compound, symmetry, system, theory, remark, result
Sr2BiV3O11, P-1, holes, r2SCAN + SOC, "The holes are so heavy that they may hop rather than move in bands, which the calculation assumes", "S (300 K, doping 1e+18 cm⁻³) 680 μV K⁻¹; S (300 K, doping 1e+19 cm⁻³) 481 μV K⁻¹; S (300 K, doping 1e+20 cm⁻³) 284 μV K⁻¹; S (300 K, doping 1e+21 cm⁻³) 88 μV K⁻¹"
CuAl₅Te₈, "C2, monoclinic", at 600 K, r2SCAN+rVV10, -, κ_lat 2.6 W/m-K; lattice thermal conductivity without isotope scattering 2.6 W/m-K; polycrystalline lattice thermal conductivity (100 nm grain size) 1.7 W/m-K; thermal diffusivity of the lattice 1.9 mm²/s; heat capacity at constant volume (Cv) 1.35 MJ/(m³ K); heat-capacity-weighted anharmonic phonon linewidth as a percentage of frequency 2.3
LaOS, "Cmce, orthorhombic", hole transport, HSE06 + SOC, -, "S (600 K, doping 1e+18 cm⁻³) 614 μV K⁻¹; S (600 K, doping 1e+19 cm⁻³) 415 μV K⁻¹; S (600 K, doping 1e+20 cm⁻³) 217 μV K⁻¹; S (600 K, doping 1e+21 cm⁻³) 48 μV K⁻¹"
LiAsF₆ (lithium hexafluoroarsenate), "R-3, rhombohedral", at 300 K, DFT (r2SCAN), -, median free path of the heat carriers 8.6 nm; median vg (heat carriers) 2.0 km/s; median lifetime of the phonons responsible for heat conduction 4.3 ps
Ba₂Ca₂BiAsO, "I4mm, tetragonal", -, r2SCAN+rVV10 and r2SCAN, signs depend on the cell's orientation, e15 coefficient 0.02 C m⁻²; e31 coefficient -0.23 C m⁻²; e33 coefficient 0.44 C m⁻²
Ba₂Zn₇F₁₈, "P-1, triclinic", hole transport, HSE06 + SOC, "The holes are so heavy that they may hop rather than move in bands, which the calculation assumes", "S (300 K, doping 1e+18 cm⁻³) 756 μV K⁻¹; S (300 K, doping 1e+19 cm⁻³) 558 μV K⁻¹; S (300 K, doping 1e+20 cm⁻³) 360 μV K⁻¹; S (300 K, doping 1e+21 cm⁻³) 162 μV K⁻¹"
ZnAs₂ (zinc diarsenide), "I4₁22, tetragonal", -, DFT (r2SCAN), signs depend on the cell's orientation, d14 -7.4 pC/N
Sr4Bi6O19, I23, -, DFT (r2SCAN), without LO-TO splitting, ω_max(Γ) 657 cm-1
Mg₆Bi₂PN, "Fm-3m, cubic", -, DFT (r2SCAN), has imaginary modes; without LO-TO splitting, ω_max(Γ) 487 cm-1
AgAuP3, C2/m, -, r2SCAN + SOC, "The undoped crystal's own electrons and holes change the coefficient by 10 μV/K or more up to 10¹⁸ per cm³ at 300 K, up to 10¹⁹ at 600 K and up to 10²⁰ at 900 K, and the second set's often at heavier doping and lower temperature too. Those values, of which some even have their sign reversed, hang on the gap, and on giving electrons and holes the same relaxation time. r2SCAN usually makes a gap too narrow. HSE06 gives these bands a gap of 0.56 eV", "relaxation-time-normalized conductivity at 300 K (undoped, third-highest principal value) 0.021 ×10¹⁸ per Ω m s; relaxation-time-normalized conductivity at 600 K (undoped, third-highest principal value) 0.32 ×10¹⁸ per Ω m s; relaxation-time-normalized conductivity at 900 K (undoped, third-highest principal value) 1.0 ×10¹⁸ per Ω m s"
ordered Sr₀.₅Ca₀.₅F₂, "P4/mmm, tetragonal", -, DFT (r2SCAN), -, heat capacity per unit mass at constant volume and 298 K 0.654 J/(g K)
CuAuIn2Se4, I-42m, -, r2SCAN + SOC, "The undoped crystal's own electrons and holes change the coefficient by 10 μV/K or more up to 10¹⁹ per cm³ at 300 K, up to 10²⁰ at 600 K and up to 10²⁰ at 900 K, and the second set's often at heavier doping and lower temperature too. Those values, of which some even have their sign reversed, hang on the gap, and on giving electrons and holes the same relaxation time. r2SCAN usually makes a gap too narrow. HSE06 gives these bands a gap of 0.22 eV", Seebeck coefficient α at 300 K without doping -42 μV K⁻¹; Seebeck coefficient α at 600 K without doping -29 μV K⁻¹; Seebeck coefficient α at 900 K without doping -26 μV K⁻¹